Task: estimate the PBEsol ΔSCF on r2SCAN+rVV10 geometries result for a C atom (in a molecule with no bond to the surface; bonded to H, 2 C and Hf; one of 10 alike) of intact adsorbed HfCp2Cl2 on amorphous SiO2 with a surface OH density of 4.1 nm⁻² (coverage 0.69 per nm²) (remark: not checked against measurements; one small patch, and a learned potential made the glass; the surface is metastable, as it has a lower form).
Answer: core-level C 1s binding-energy shift (relative to C bonded to H, 2 C and Hf in gaseous HfCp2Cl2) -0.61 eV

Task: estimate the a collision-limit estimate on PBE0-D3(BJ) result for the gas-phase reaction MoH5 → MoH4 + H (remark: not checked against measurements).
Answer: upper bound on log10(k∞/s⁻¹) at 200 °C -6.8, upper bound on log10(k∞/s⁻¹) at 300 °C -2.9 and upper bound on log10(k∞/s⁻¹) at 400 °C -0.1

Q: What does PBE0-D3(BJ)/SMD//B3LYP-D4 with 12 explicit outer waters give for the aqueous-phase deprotonation [Au(NH3)2(H2O)2]³⁺ → [Au(NH3)2(OH)(H2O)]²⁺ + H⁺ (remark: the same calculation in ωB97M-V/SMD missed its lab check; the method's mean absolute error on like measurements is 2.2 log units; a structure keeps a stray imaginary mode)?
A: The pK_a at 25 °C is -2.8.

Q: What does r2SCAN+rVV10 give for Sn single atom + V_Se(top) in free-standing GaSe monolayer (where it lands from below) (remark: this method missed its lab check)?
A: The height above the mid-plane of the sheet is -4.44 Å.

Q: What does HSE06 (partly with r2SCAN force constants) + T-matrix and Boltzmann transport give for Ca incorporated on the In sublattice (CaIn) in IGZO (R3m, no. 160) (ordered model, charge -1, no free-carrier scattering, 1e20 defects/cm³, averaged over directions) (remark: the same calculation in r2SCAN missed its lab check on dopants that give free carriers; the defect's scattering is probably a little low; the real, disordered material conducts heat much less well)?
A: The phonon thermal conductivity kph at room temperature for a Casimir length of 20 nm is 5.57 W/(m·K), the phonon thermal conductivity kph at room temperature for a Casimir length of 100 nm is 9.93 W/(m·K) and the phonon thermal conductivity kph at room temperature for a Casimir length of 1000 nm is 16.8 W/(m·K).

Q: What does LC-ωPBE-D3(BJ)/SMD//B3LYP-D4 give for the aqueous reaction H2O + Ga(OH)2(NHGa(OH)2(H2O))(H2O) → Ga(OH)2(NH2)(H2O) + Ga(OH)3(H2O) (undissociated molecules at 1 mol/L in pure water, no explicit solvent) (remark: checked against only a few measurements)?
A: The Gibbs free energy of reaction at 25 °C is -10.7 kJ mol⁻¹.

Task: estimate the r2SCAN+rVV10 result for free-standing h-BN monolayer with one B vacancy, the 3 atoms bordering it swapped for O, plus one Ag adatom (at the transition state for passing through).
Answer: atom–sheet distance, measured from the sheet's mid-plane 0.15 Å, electrons lost by Ag according to Bader charge analysis 0.40 e, Hirshfeld moment on Ag 0.36 μB, M_tot 1 μB, shortest Ag–B distance d_min 2.01 Å and shortest Ag–O distance d_min 2.17 Å

Q: What does rev-vdW-DF2//r2SCAN+rVV10 give for the reaction [C2H5O]* + HfCl4 → Cl* + [C2H5O]HfCl3 at a full inhibitor layer of ethanol (bound by EtOH → C2H5O* + ½ H2; 5.7 per nm²) on clean (0001) facet of Ru (1.57 nm² cell) (remark: not checked against measurements; the separated products may be too high)?
A: The reaction energy including product desorption, relative to the separated reactants is -0.10 eV.

Q: What does HSE06 hybrid DFT give for a vacancy of N in BN (F-43m) (in its lowest form at each charge) (remark: not checked against measurements)?
A: The (0/−) thermodynamic transition level above the valence band edge is 4.68 eV, the dε(0/-1)/dP, referenced to the VBM is 1 meV/GPa and the pressure coefficient of EC − ε(0/-1) is 2 meV/GPa.

Task: estimate the ωB97M-V//ωB97X-D3(BJ) result for loss of Br⁺ from gas-phase GeBrI⁺ leaving neutral GeI (remark: not checked against measurements).
Answer: ΔE_diss(0 K) 5.71 eV

Q: What does ωB97M-V//ωB97X-D3(BJ) give for gaseous SiMeI (name: iodo(methyl)silicon)?
A: The change in cation energy upon geometry optimization from the neutral structure is -0.37 eV and the anion energy change on optimisation from the neutral molecule's geometry is -0.20 eV.

Task: estimate the ωB97M-V/SMD//B3LYP-D4 with 12 explicit outer waters result for the reaction of [Hf(C2H5NO2)(OH)4(H2O)] with C2H5NO2 in water to give [Hf(C2H4NO2)2(OH)2(H2O)] and 2 H2O (ligand, in any protonation state: glycinate) (remark: not checked against measurements, and ωB97M-V/SMD's mean absolute error on binding constants is 1.8 log units).
Answer: decimal logarithm of the equilibrium constant K at 25 °C 4.8 and standard Gibbs energy of reaction (ΔrG°) at 25 °C -27.5 kJ mol⁻¹